Computed values

crystal; space group; case; theory; volume [Å³/atom]
Sc4Ag2HgAl intermetallic; No. 166; -; PET-OMat-S (machine-learned potential); 20.6
lanthanum yttrium nickel germanide (LaYNi2Ge4); No. 38; (001) biaxial strain, ε = +1.5%; GGA-PBEsol; 18.3
Sr2SnO4; P42/ncm; +2.4% biaxial strain in the (001) plane; r²SCAN; 15.4
Pt7In intermetallic; No. 225; -; HISS; 15.4
Sc5PSe4; No. 87; 8 GPa; SG4; 18.0
Pt4GeTe5; No. 166; (11-20) biaxial strain, ε = -1.2%; r²SCAN; 21.7
CoPd3Pt3 intermetallic; No. 160; -; GGA-PBEsol; 14.3
SrSe2; C2/c; -; GGA-PBEsol; 28.1